Computed values

| compound | symmetry | system | method | remark | V/N [Å3/atom] |
|---|---|---|---|---|---|
| Li2InNiF8 | Cmmm | at 9 GPa | r²SCAN | - | 10.0 |
| triclinic C5H5NTe3 | P-1 | biaxially strained by +1.2% in the (001) plane | r2SCAN+D3(BJ) | - | 15.1 |
| Ta4Au | I4/m | - | SevenNet-0 (machine-learned potential) | doubtful: it relaxed to a cell whose proportions differ from the given one's by over 8% | 18.5 |
| orthorhombic CoRu2Nb | Pmm2 | - | SevenNet-l3i5 (machine-learned potential) | - | 14.1 |
| cubic HfAg3NaTe4 | P-43m | uniaxial strain ε = +1.6% along [001] | r²SCAN | - | 32.7 |
| C2Si3 | Imma | at 1.5 GPa | PBEsol | - | 12.0 |
| tetragonal Ga3Co2 | P-4c2 | - | SevenNet-0 (machine-learned potential) | - | 14.0 |
| monoclinic W7Ta | C2/m | uniaxial strain ε = +1.6% along [100] | SevenNet-0 (machine-learned potential) | - | 16.5 |